clean Ru(0001), band of the scissor of CH2 bonded to C and S (one mode per cell) at the reacting site after the step EtSH → SEt* + H* (EtSH dissociates at a bond to H), 1.0 nm² cell by rev-vdW-DF2 (remark: not checked against measurements; the product may have lower forms) => infrared intensity (per cell, field normal to the surface) 0.5 km/mol